DFT results

According to r²SCAN, Al in place of Si at the coincident-lattice interface between the Si-terminated (111) face of NiSi$_{2}$ and the Ti-terminated (111) face of TiN (substitution at the most open Si site, coverage one solute per 0.88 nm², 7 and 12 surface cells matched, relative rotation 10.9°, TiN strained -2.8% and -2.8%) (remark: not checked against measurements; an idealized interface, with no sites tried inside the TiN) has an impurity segregation energy with respect to a substitutional lattice site in bulk NiSi$_{2}$ (negative if bound) of 1.15 eV.
At the rev-vdW-DF2 level, the reaction ScCp3(g) + SiH3N(CH3)2(g) → ScSi(s) + 3 CpH(g) + CH3NCH2(g) + 1/2 H2(g) (remark: this method missed its lab check, putting depositions too far uphill) shows a reaction energy (electronic) of 2.86 eV, a free energy of reaction, ΔG$_{r}$, at 200 °C and a partial pressure of 1 bar for each gas of 0.93 eV, a free energy of reaction, ΔG$_{r}$, at 300 °C and a partial pressure of 1 bar for each gas of 0.55 eV and a free energy of reaction, ΔG$_{r}$, at 400 °C and a partial pressure of 1 bar for each gas of 0.19 eV.
According to r2SCAN+rVV10, the TiN/o-Hf$_{0.5}$Zr$_{0.5}$O$_{2}$/TiN stack in short circuit ((001)-oriented Pca2_1 film, Ti-terminated (111) electrodes) (8 cation planes thick, ordered alloy, rock-salt TiN strained to fit the film, abrupt single-domain model, polarization counted from cubic fluorite, with 1/2 O removed and 1/2 F added for each outermost cation at its top interface, polarized away from the top interface) (remark: not checked against measurements; the film became distorted at an interface) has a normal component of the electric field within the film (negative if directed against the polarisation) of -2.9 MV/cm.
According to r²SCAN, an O atom (bonded to 2 In and 2 Zn; to 1 In and 3 Zn without the defect; 2.90 Å from the defect) at interstitial H (charge -1; as H on metal; nearest metals Zn at 1.5 Å, Zn at 1.8 Å, Zn at 1.9 Å, Zn at 2.9 Å and Zn at 3.4 Å) in In-Ga-Zn oxide (amorphous, 2:1:3 metal atomic ratio) (remark: such values missed their lab check; a learned potential made the glass; usually not the lowest form at this charge; includes a lasting rearrangement of the glass) has a ¹⁷O quadrupolar coupling constant C_Q of 2.20 MHz and an asymmetry η$_{Q}$ of the quadrupole coupling tensor of 0.70.
At the transition-state theory on PBEsol level, a B adatom on Pd(111) (remark: the same calculation in r2SCAN+rVV10 missed its lab check on barriers) shows a per-path rate constant for hopping in the lowest-barrier direction at 25 °C of 2.9e+06 s⁻¹, a per-path rate constant for hopping in the lowest-barrier direction at 100 °C of 6.2e+07 s⁻¹, a per-path rate constant for hopping in the lowest-barrier direction at 250 °C of 2e+09 s⁻¹ and a per-path rate constant for hopping in the lowest-barrier direction at 400 °C of 1.4e+10 s⁻¹.
At the r2SCAN molecular dynamics level, one impact of a neutral 50 eV Ar atom on chlorinated m-HfO$_{2}$(-111) with 2.3 terminal Cl and 6.9 bridging Cl per nm² (incident along the normal, aimed at a point 0.1 Å from the highest Hf atom, on a line that passes 0.10 Å from Hf at the top and 1.27 Å from O 1.5 Å below the top, slab at 0 K) (remark: not checked against measurements; one trajectory, not a mean) shows a substrate broken-bond count (final state) of 0.00.
At the RPBE level, an isolated Ru adatom on two pseudomorphic Mo layers grown on Ru(0001) (remark: not checked against measurements; the search for paths was incomplete; a lower route may have been missed; the adatom is partly embedded, or the surface buckles under it; the added element's arrangement is assumed) shows a lowest hopping diffusion barrier of 0.388 eV and an adatom migration barrier for hopping in the second most favourable direction of 0.388 eV.
According to r2SCAN+rVV10, the band of the symmetric C-H stretch of CH2 bonded to two C (one mode per cell) at the reacting site after the step O-H* + Si(nPr)Cl3 → O-Si(nPr)Cl2* + HCl on hydroxylated α-Al2O3(0001), with 15.3 bridging OH per nm² (1.4 nm² cell) (remark: such values missed their lab check in r2SCAN+rVV10; the product may have lower forms) has an ω$_{harm}$ of 3023 cm^-1, an anharmonicity-corrected wavenumber (Morse model) of 2895 cm^-1 and a harmonic frequency of the deuterated isotopologue (D replacing H) of 2203 cm^-1.
According to r²SCAN, a free-standing 0.84 nm thick (100) film of Cu3Al (Pmmn) (with the a axis shorter than b, 4 atomic layers, 300 K, current along [001]) (remark: not checked against measurements) has a G$_{ball}$/W of 9.66 G₀/nm, a ballistic conductance normalised to cross-sectional area of 0.893 ×10¹⁵ S/m², a ballistic conductance per unit area relative to bulk of 0.946 and a conductivity ratio σ/σ$_{bulk}$ assuming equal, constant relaxation times of 0.903.
According to r²SCAN, near-interface V_O in a HfO$_{2}$/SiO$_{2}$/Si(001) heterostructure (0.1 Å into the amorphous HfO2 from interface 3, the second interface of SiO2 with HfO2, at a site bonded to 2 Hf + 1 Si, Fermi level at the VBM of Si, against O2 molecules) (remark: one site in one model; not checked against measurements) has a defect formation energy E$_{f}$ for q = +1 of 6.83 eV and a defect formation energy E$_{f}$ for q = 0 of 5.68 eV.
According to r2SCAN+rVV10//rev-vdW-DF2, atomic chlorine adsorbed on rhodium (100) (remark: the same calculation in rev-vdW-DF2 missed its lab check) has an E$_{ad}$ (negative = bound) of -4.08 eV and an E$_{form}$ using HCl gas and H$_{2}$ gas as references of -1.81 eV.
According to B3LYP-D4/C-PCM with no outer waters, [Ba(C$_{2}$H$_{3}$O$_{2}$)(OH)(H$_{2}$O)$_{4}$] in water (roughly capped trigonal prismatic, singlet, ligand bound by 2 carboxyl O; ligand, in any protonation state: acetate) has a highest harmonic vibrational frequency of 3845 cm^-1.
At the HSE level, a Nb–vacancy defect pair (Nb$_{\mathrm{Zr}}$–Va$_{\mathrm{O}}$) in monoclinic zirconia (No. 14) (charge +2, spin 1/2, on the O site with 3 Zr at a mean 2.09 Å, about C1 symmetry, nucleus: Nb with 6 O at 1.93 to 2.24 Å, part of the defect and with the most spin) (remark: transition-metal guests' couplings missed their lab check; much of the isotropic part may be the PAW potential's error; the PAW potential put a test molecule's isotropic part far off; the orbital term is left out, and may be large) shows a ⁹³Nb Fermi contact hyperfine coupling a$_{iso}$ of 91.3 MHz.
According to r²SCAN, a vacancy of Ca next to interstitial H in CaF2 (Fm-3m) (charge -1, C2v symmetry, local vibrational mode: the 4th highest of 4, mostly of atoms other than the defect's H) has a harmonic vibrational wavenumber of 624 cm^-1.
At the r²SCAN level, an extra O atom in amorphous Cu50Ta50 (in one cell, at the highest saddle of the easiest endless path, with nearby atoms Ta 1.98, Cu 2.02, Ta 2.06, Ta 2.18, Ta 2.46 Å away, without zero-point energy) (remark: not checked against measurements; for H in metallic glasses such barriers are mostly above the measured ones; a learned potential made the glass) shows an activation energy of permeability (per atom, from triplet-state O$_{2}$ gas) of -2.05 eV.
According to transition-state theory on r2SCAN+rVV10, the reaction Se-Se + H2 → Se-H + H-Se of one molecule with one Se-Se bond in amorphous As2Se3 (at one 2.37 Å bond picked for a low transition state, with the attacked Se bonded to 1 Se and 1 As, and the leaving Se to 1 Se and 1 As at an angle of 86° to the bond) (remark: not checked against measurements; a learned potential made the glass; other bonds change too; no tunnelling or back reaction) has a log10 prefactor (s⁻¹, incl. ZPE term, 900 °C) of 11.0.
According to HSE06-D3(BJ) on r2SCAN+rVV10 geometries, the bilayer with HfSe$_{2}$ below and HfSSe above, AbC BaC stacking, HfSSe layered Se-Hf-S from the bottom (site letters run upward, cations lowercase and anions uppercase, layers constrained to equal in-plane lattice constants) (remark: not checked against measurements) has an electrostatic potential jump from the vacuum below to the vacuum above of 5.1 mV.
According to r²SCAN, interstitial Ti at the Frank partial of vacancy type in silicon (No. 227) (Burgers vector 1/3⟨111⟩, line along ⟨110⟩, fault plane (111), core structure: 5/7 ring, with every atom fourfold, one defect per 15.4 Å of line) (remark: this method missed its lab check; an electronic state is unsure) has a defect–dislocation interaction energy, attraction counted as positive, Fermi energy 0.15 eV above the valence band edge of 0.65 eV and a defect–dislocation interaction energy, attraction counted as positive, Fermi energy 0.54 eV above the valence band edge of 0.92 eV.
At the rev-vdW-DF2 level, an ordered monolayer of the carboxylic acid C9H18O2 (R-COOH → RCOO* + ½ H2, R = octyl) on (111) face of bare nickel (Γ = 4.81 molecules nm⁻², 1/cell) shows a N$_{gauche}$ in the tails of 0 per cell, an average number of bonds formed with the substrate of 2 per molecule and an average distance from the adsorbate's O to the surface Ni atoms it is bonded to of 1.94 Å.
At the HISS + transition-state theory with r2SCAN prefactors level, interstitial H in amorphous Ga-Zn oxide (Ga:Zn = 2:1) (mean over sites) (remark: a learned potential made the glass; not checked against measurements) shows a log10 of the hop rate (s⁻¹) for the lowest-barrier jump of metal-bound H to form a hydroxyl, charge state -1, 100 °C of -9.7 and a log10 of the hop rate (s⁻¹) for the lowest-barrier jump of metal-bound H to form a hydroxyl, charge state -1, 400 °C of 0.5.
At the harmonic transition-state theory on RPBE//rev-vdW-DF2 level, dissociation of adsorbed Co(CH$_{3}$C(O)CC(CH$_{3}$)O) into adsorbed Co and adsorbed CH$_{3}$C(O)CC(CH$_{3}$)O on Co/Si-terminated CoSi$_{2}$(110) (remark: the barrier may be too low, as DFT didn't follow the whole path) shows a log10 of the forward rate constant in s⁻¹ at 200 °C of 10.9, a log10 of the forward rate constant in s⁻¹ at 300 °C of 11.2 and a log10 of the forward rate constant in s⁻¹ at 400 °C of 11.5.
According to HSE06 ΔSCF on r2SCAN geometries, a Zn atom (with a share of the trapped electrons; neighbours O at 1.90, 1.99 and 2.07 Å; nearest metal Ga at 2.38 Å; 4.61 Å from the defect) at an O vacancy holding one H (charge -1; as H on metal; the missing O was bonded to 2 Ga and 1 Zn; nearest metals Ga at 1.7 Å, Zn at 1.9 Å, Ga at 2.5 Å, Zn at 3.2 Å and Ga at 3.3 Å) in amorphous In-Ga-Zn oxide (In:Ga:Zn = 1:3:6) (remark: not checked against measurements; a learned potential made the glass; it may ionize in a larger cell; metals trap two of the electrons, and in HSE06 such forms are almost never as stable as charge +1; without the cell's charged background, about 0.2 eV higher per unit of positive charge) has a Zn 2p core-level shift (CLS) from the mean Zn binding energy in the pristine film of -0.71 eV.
At the LAK on r2SCAN geometries level, an O atom (bonded to 3 Ga; to 4 Ga without the defect; 3.39 Å from the defect) at an O vacancy (charge 0; the missing O was bonded to 2 Ga; nearest metals Ga at 1.4 Å, Ga at 1.6 Å, Ga at 2.7 Å, Ga at 3.6 Å and Ga at 3.6 Å) in amorphous Ga2O3 (remark: such values missed their lab check; a learned potential made the glass) shows a ¹⁷O quadrupolar coupling constant C_Q of 4.45 MHz.
At the r2SCAN ΔSCF on r2SCAN+rVV10 geometries level, an O atom (in C5MoO5; bonded to C; one of 3 alike) of reacted Mo(CO)6 (split into C5MoO5 (on N and Si) and CO (on N and Si)) on clean (0001) surface of β-Si$_{3}$N$_{4}$ (adsorbed at a surface density of 0.67 × 10¹⁴ per cm²) (remark: not checked against measurements; the surface is metastable, as it has a lower form; other products may be lower) shows a core-level O 1s binding-energy shift relative to O bonded to C in gaseous hexacarbonylmolybdenum of -1.49 eV, an initial-state part of the O 1s shift (relative to O bonded to C in gaseous hexacarbonylmolybdenum) of -0.38 eV and a final-state (screening) part of the O 1s shift (relative to O bonded to C in gaseous hexacarbonylmolybdenum) of -1.11 eV.